First-principles data

Compound, Symmetry, System, measured, Theory, Remark, Ionization potential [eV]
(10-10) Cd6Se5Te surface, P31m, 6.5 Å film, -, HSE, -, 6.25
(1 0 0) NaAgIn2Te4 surface, I-42m, 9.6 Å film, -, PBEsol+D3(BJ), -, 4.57
(11-20) ordered AlP0.2Sb0.8 surface, R3m, 6.4 Å film, -, N12, -, 4.76
delafossite ScAgO2, R-3m, "(11-20) surface, 6.4 Å film", -, r2SCAN+D3(BJ), -, 4.95
NaAlP2Se6, C2, "atomically thin sheet, 3 layers", -, vdW-DF3-opt2, -, 6.22
CdInSbSe, -, "(11-20)-oriented film, about 9 Å thick (on the ordered crystal's own axes), with Bi for the outermost Sb", -, HSE, -, 5.17
Pb2CdSnTe4, R3m, "(11-20) surface, 11.2 Å film", -, MS1, -, 4.78
MnPt3O8, R-3m, "atomically thin sheet, 2 layers", -, HSEsol, not the ground state, 8.53
(1 0 0) ordered GaP0.2As0.8 surface, Imm2, 6.0 Å film, -, GGA-PBEsol, -, 5.07
BaMgS2, Pnma, "(100) surface, 3.6 Å film", -, HSE, -, 5.33
ZrPtSSe3, -, "Sn_Zr center in a sheet, 1 in 6", -, HISS+SOC, doubtful, 6.23
beta-CuI, P-3m1, "atomically thin sheet, 1 layer", CuI (F-43m): ionisation energy = 5.2 eV, HSE06+D3, -, 5.63
(1 1 0) BaMgH4 surface, Cmcm, 7.9 Å film, -, r²SCAN, -, 3.62
LiBaInCl6, P312, "(11-20) surface, 6.6 Å film", -, BEEF-vdW, -, 7.62
LaSeF, P63/mmc, "(11-20) surface, 6.3 Å film", -, LDA, -, 4.85
MgZnTe2, Pna21, "(010) surface, 8.9 Å film", -, r²SCAN, -, 5.89
CsCdInP2, C2/m, "(100) surface, 13.7 Å film", -, GGA-PBEsol, -, 3.71
(1 0 0) MgHg2Se3 surface, Imm2, 4.3 Å film, -, EV93, -, 5.32
(0 1 0) MgHg2Te3 surface, Imm2, 20.6 Å film, -, HLE16, -, 6.74
(1 0 0) Ca4GeS5 surface, I4, 4.4 Å film, -, HSE, -, 4.75
(10-10) Na3Sr3Sb2Bi surface, P-62m, 7.1 Å film, -, MS1, -, 2.95
(1 0 0) ordered Mg0.2Zn0.8S0.8Se0.2 surface, Imm2, 7.7 Å film, -, r²SCAN, -, 6.18
(1 1 0) half-Heusler TiNiGe surface, -, 9.9 Å film, -, HSE, -, 4.34
(1 0 0) ordered In0.8Ga0.2As0.4Sb0.6 surface, I-4m2, 8.9 Å film, -, HSE, -, 4.84